Computed values

compound	system	method	remark	activation barrier from the adsorbed state [eV]
bare (100) face of TiN	reaction MoCl5 → MoCl4* + Cl* at a full inhibitor layer of butanal (bound by butanal → C4H7O* + ½ H2; 5.6 per nm²), less one molecule per cell,, cell footprint 1.78 nm²	r2SCAN+rVV10	not checked against measurements; from a constrained structure, not a true saddle; its electronic state is in doubt; the adsorbed precursor is ionized, so this holds only at about one per cell	0.36